DFT results

According to r²SCAN, YScCu [I4mm] (remark: doubtful) has a ρ_ph(300 K) along c of 179.6 μΩ·cm.
At the LAK level, Mg₂SeTe [P4/mmm] shows an electron effective mass of 0.25 m_e.